Computed values

With r2SCAN meta-GGA, we obtain for Sc₄Ge₂Sb (space group I4̄2d) a net magnetization of 0.1 Bohr magnetons per atom. With r2SCAN+SOC, we obtain for Bi₂Te₂O₅(TeO₃)₂ (space group P2₁/c) an electronic band gap at the r2SCAN+SOC level of 3.05 eV. Calculations on Ca₃EuN₂I₂ (space group Pm) with r2SCAN meta-GGA yield an average volume per atom of 23 Å³ per atom. With r2SCAN meta-GGA, we obtain for PdSiSe (space group Pca2₁) a ∂Eg/∂p of 27.9 meV/GPa, a computed V(dE_g/dV) of -3.21 eV, a computed hydrostatic deformation potential of the lowest direct gap (dE/d ln V) of -3.89 eV and a K of 115 GPa. With r2SCAN meta-GGA, we obtain for ScHf₂Ir₄Zn (space group R3̄m) an abs. cross section per particle volume (small sphere in water, 400–700 nm) of 15 μm²/μm³ and an abs. cross section per particle volume (small sphere in water, 700–1350 nm) of 5.8 μm²/μm³. Calculations on LaPmO₂Br₂ (space group P4mm) with r2SCAN+rVV10 (remark: 4f levels left out) yield a distance to the convex hull of 5 meV/atom and a volumetric mass density of 6.38 g/cm3. With HSE06 hybrid DFT, we obtain for Ca3GaN3 (space group Cmcm) a computed smallest valence-to-conduction band separation at the same k-point of 1.34 eV and a computed SOC-corrected band gap of 1.34 eV. With r2SCAN+SOC, we obtain for PbZnUO₅ (space group C2/c) a SOC-induced valence-band spin splitting of 0.00 meV, a spin-splitting parameter α of the valence band of 0.00 eV Å, a spin-orbit-induced spin splitting in the conduction band of 0.00 meV and a k-linear conduction-band spin-splitting coefficient of 0.00 eV Å. Calculations on AuRhO₂ (space group P6₃/mmc) with r2SCAN meta-GGA yield a formation energy from the elements of -0.7 eV per atom. With r2SCAN+rVV10, we obtain for KCuScCl₆ (space group C2) an average volume per atom of 26 Å³ per atom. Calculations on Sc3P2 (space group Pnma) with r2SCAN meta-GGA yield a fractional change in magnetic moment per fractional change in volume of -1.21 and a K of 99.3 GPa. With r2SCAN meta-GGA, we obtain for YTiGe₄ (space group Amm2) an unscreened Drude ħω_p of 3.70 eV, a lowest unscreened intraband plasma energy over electric-field directions of 1.92 eV, a position of the lowest plasmon resonance of 16.95 eV, an opaque-surface solar absorptance α_sol of 43 %, a visible light transmittance of a 10 nm film of 20 % and a spectral width of the indefinite-permittivity range of 0.00 eV. With r2SCAN meta-GGA, we obtain for Sc₂Fe₃Si₅ (space group P4/mnc) (remark: metallic, and in good metals electrons carry most of the heat) a ratio of bulk to shear moduli (K/G) of 1.40, a longitudinal acoustic velocity of 7.91 km s⁻¹, a transverse elastic wave velocity vt of 4.79 km s⁻¹, an average acoustic velocity of 5.29 km s⁻¹, a characteristic Debye temperature Θ of 664 K and an amorphous limit of the lattice thermal conductivity of 1.7 W/m·K. Calculations on Nb₂CuSi₂ (space group C2/m) with r2SCAN meta-GGA yield an average volume per atom of 14 Å³ per atom. Calculations on Sc6Rh5Pt (space group Cmmm) with r2SCAN meta-GGA yield a CIELAB lightness L* of 73, a CIE a* of 8, a yellowness (b*) of 22 and a colour coordinate C* (CIELAB) of 23. Calculations on Li₂CdGeBr₆ (space group R3) with r2SCAN+rVV10 yield a mean energy of the filled bromine 4p states measured from the valence band edge of -2.06 eV.